Simulation summary

Calculations on hexagonal InFeO$_3$ with HSE12s (remark: not the ground state) yield a calculated energy gap of 2.9 eV.

With r2SCAN+D3(BJ), we obtain for Bi$_3$SbP$_4$S$_4$ in P1 a calculated energy gap of 0.8 eV.

With HSE06, we obtain for TiPd$_2$Cu in I4/mmm (same cell size and shape as HfPd$_2$Cu) a calculated energy gap of 0.0 eV.

Calculations on L12 FePd$_3$ in Pm$\bar{3}$m (pressure: 7.5 GPa) with WC yield a calculated energy gap of 0.0 eV. Experimentally, FePd3 (Pm-3m) at ambient pressure has a band gap of 0 eV (a metal, no gap).

With PBEsol, we obtain for Ba$_2$Ni$_2$In in R$\bar{3}$m (pressure: 4 GPa) an average volume per atom of 27 Å^3/atom.

Calculations on C49 TiSi2 in Cmcm (-2% biaxial strain in the (100) plane) with PBEsol yield a softest optical mode frequency at q = 0 (negative if unstable) of 194.2 1/cm.

With optB88-vdW, we obtain for Cu$_4$Ag$_4$Ge in I4/mmm (remark: doubtful: it includes the strain energy of another functional's geometry) a formation energy referenced to the I4/mmm phases of Cu$_8$Ge and Ag$_8$Ge of 86.03 meV per atom.

With B3LYP, we obtain for BAl6Sb6As in R3m a calculated energy gap of 0.7 eV.

With PBEsol+SOC, we obtain for SrPdMnGe2 in F222 a net magnetization of 0.6 μB/atom.

With r2SCAN, we obtain for Pt2Mo-type MoNi$_2$ a bulk modulus B of 254 GPa.

With PBEsol+U, we obtain for Cd$_2$GeO$_4$ in C2/m (same cell size and shape as Cd$_2$HfO$_4$) a calculated energy gap of 0.2 eV. Experimentally, unstrained Cd2GeO4 (amorphous) has an optical gap of 3.4 eV.

With r2SCAN, we obtain for CaMgZn2Al in I-4m2 (-0.75% biaxial strain in the (001) plane) a D(E) averaged from about 0.2 eV below to about 0.2 eV above E$_F$ of 0.465 states/eV per atom, an E$_{strained}$ − E$_{unstrained}$ of 0.583 meV per atom and a mean in-plane normal stress in the tension-positive convention of -0.648 GPa.

With SG4, we obtain for CaBiAsO$_6$ in P312 a ⟨ε$_∞$⟩ of 4.244, a static refractive index n(0) averaged over directions of 2.060 and a linear birefringence (e-ray index minus o-ray index) of -0.351.

With HSE06, we obtain for LaGa6AlN8 in P-42m a calculated direct band gap of 3.023 eV.

Calculations on Ti4Al3 in P6/mmm (+3% shear strain between [1-100] and [0001]) with HSE06 yield a calculated energy gap of 0.0 eV.

Calculations on GaAl$_3$N$_2$P$_2$ in P3m1 (under biaxial strain of +1.5% in the (0001) plane) with r2SCAN yield a calculated energy gap of 0.0 eV.